Computed values

With HSE06, we obtain for interstitial C in diamond cubic Si in Fd-3m (charge +1, spin 1/2, about C2v symmetry, nucleus: C with 3 Si at 1.77 to 1.85 Å, part of the defect and with the most spin) a carbon-13 contact hyperfine coupling of 59.9 MHz, an anisotropic ¹³C HFC A_aniso (A∥ = A_iso + 2A_aniso) of 50.5 MHz, a net unpaired spin inside the atomic Voronoi polyhedron of 0.569 electrons, a Ns↑ − Ns↓ in the atom's PAW sphere of 0.018 electrons and a p-orbital spin population in the atom's PAW sphere of 0.288 electrons.
With PBEsol on HSE06 geometries, we obtain for Al on Si's site next to a vacancy of C in 4H-SiC in P63mc (4H polytype, charge -2, spin 1/2, on the hexagonal site of Si and the quasi-cubic site of C, about Cs symmetry, nucleus: C with 4 Si at 1.87 to 1.94 Å, 1.94 Å from the atom with the most spin, mean of 2 alike) a carbon-13 contact hyperfine coupling of 27.2 MHz, an anisotropic ¹³C HFC A_aniso (A∥ = A_iso + 2A_aniso) of 7.34 MHz and a net unpaired spin inside the atomic Voronoi polyhedron of 0.073 electrons.
Calculations on a substitutional As atom in cubic diamond (carbon) (charge 0, spin 1/2, about C3v symmetry, nucleus: C with 4 C at 1.54 Å, 4.64 Å from the atom with the most spin, mean of 3 alike) with PBEsol on HSE06 geometries (remark: the cell is far too small for this state) yield a carbon-13 contact hyperfine coupling of 32.7 MHz, an anisotropic ¹³C HFC A_aniso (A∥ = A_iso + 2A_aniso) of 0.20 MHz and a net unpaired spin inside the atomic Voronoi polyhedron of 0.006 electrons.
Calculations on the complex formed by a C-for-Si substitution and a Ga-for-Si substitution in low quartz (silicon dioxide) (charge 0, spin 1/2, about C1 symmetry, nucleus: C with 3 O at 1.23 to 1.31 Å, part of the defect, 2.56 Å from the atom with the most spin) with PBEsol on HSE06 geometries yield a carbon-13 contact hyperfine coupling of -0.20 MHz, an anisotropic ¹³C HFC A_aniso (A∥ = A_iso + 2A_aniso) of 0.84 MHz and a net unpaired spin inside the atomic Voronoi polyhedron of -0.001 electrons.
Calculations on C on Si's site next to C on Si's site in beta-Si3N4 in P63/m (charge +1, spin 1/2, about Cs symmetry, nucleus: C with 3 N at 1.36 to 1.40 Å, part of the defect, 2.67 Å from the atom with the most spin) with HSE06 yield a carbon-13 contact hyperfine coupling of 0.20 MHz, an anisotropic ¹³C HFC A_aniso (A∥ = A_iso + 2A_aniso) of 0.80 MHz and a net unpaired spin inside the atomic Voronoi polyhedron of -0.001 electrons.
With PBEsol on HSE06 geometries, we obtain for the complex formed by a C-for-O substitution and a F-for-O substitution in monoclinic gallia (charge 0, spin 1/2, on the O site with 3 Ga at a mean 1.91 Å and the O site with 3 Ga at a mean 1.87 Å, about C1 symmetry, nucleus: C with 3 Ga at 1.87 to 1.89 Å, part of the defect and with the most spin) (remark: this charge is never the stable one) a carbon-13 contact hyperfine coupling of 69.2 MHz, an anisotropic ¹³C HFC A_aniso (A∥ = A_iso + 2A_aniso) of 66.4 MHz and a net unpaired spin inside the atomic Voronoi polyhedron of 0.765 electrons.